Simulation summary

formula; space group; case; theory; remark; vacuum work function [eV]; experiment
HfPdSi (010); Pnma; 7.7 Å thick film; PW91; -; 4.43; -
SnGeTe3Se; -; sheet; PBE; doubtful; 5.18; -
HfZr2N3 (10-10); P-3m1; 5.5 Å thick film; WC; -; 3.35; -
PtSeTe; P3m1; 2D form, 1L; rev-vdW-DF2; -; 5.05; -
TaMo4 (110); I4/m; 9.9 Å thick film; rev-vdW-DF2; -; 4.10; -
ordered PtGe0.5Si0.5 (100); Pmn2_1; 3.6 Å thick film; PBE; -; 4.87; -
Ta2GaC MAX phase (10-10); -; 8.0 Å thick film; PBEsol; -; 4.34; -
Heusler Ni2MnSn; Fm-3m; (110) surface, 8.4 Å film; PBEsol; -; 4.52; -
FeB-type TiSi; Pnma; (100) surface, 16.3 Å film; r2SCAN; -; 2.85; -
D019 Fe3Ga (0001); P6_3/mmc; 4.1 Å thick film; PW91; -; 4.65; -
Nb2V2CN3; Imm2; (100) surface, 5.7 Å film; r2SCAN; -; 4.09; -
cubic SrSi2 (001); -; 9.7 Å thick film; PBEsol; -; 3.61; -
NiSi (010); Pmmn; 8.2 Å thick film; PBE; -; 4.97; NiSi (Pnma): work function = 4.82 eV
rutile WO2 (100); -; 7.5 Å thick film; PBE; -; 6.03; WO2 (P21/c): work function = 4.95 eV
TaNbAsP; Imm2; (010) surface, 10.2 Å film; PBEsol; -; 4.67; -
TiVGe2Si2 (100); C2; 4.2 Å thick film; r2SCAN; -; 4.40; -